| Compound | Symmetry | System | Method | Remark | E_vac − E_CBM [eV] |
|---|---|---|---|---|---|
| Bi2Te2Se | R-3m, no. 166 | 2D sheet, 3 ML | PBE+D4 | - | 4.63 |
| RuPdSi2 | P2_1, no. 4 | (001) face, 4.7 Å thick film | PBE | - | 4.76 |
| β-Ge3N4 | P63/m | (0001) surface, 4.6 Å film | PBEsol | - | 5.75 |
| ordered Zr0.5Ti0.5O2 | Pc, no. 7 | (010) face, 5.0 Å thick film | PBEsol | - | 4.41 |
| InGa2AsSb2 | P3m1, no. 156 | (11-20) face, 4.4 Å thick film | PBE | - | 3.82 |
| Sb2S3 | C2/m | sheet, 1 layer | HSE06@PBE | - | 4.57 |
| WSSe | P-3m1, no. 164 | 2D sheet, 3 ML | HSE06@PBE | doubtful | 4.01 |
| GeAsSe | - | Ga substituting for Ge (site 2 of 2) in a sheet, 1 in 8 | r2SCAN+D3(BJ) | - | 5.81 |
| ordered AlP0.5As0.25Sb0.25 | R3m, no. 160 | (11-20) face, 4.1 Å thick film | LDA | - | 3.93 |
| MgLiBi | F-43m | (110) surface, 7.0 Å film | PBE | doubtful: the cells may differ in a second way, such as a distortion that only some of them made, so their differences needn't come from the stated change | 3.47 |
| ordered Sc0.25In0.25Al0.5N | P3m1, no. 156 | (11-20) face, 8.3 Å thick film | PBE | - | 3.32 |
| Al2NP | P3m1, no. 156 | (11-20) face, 6.9 Å thick film | LAK | - | 3.38 |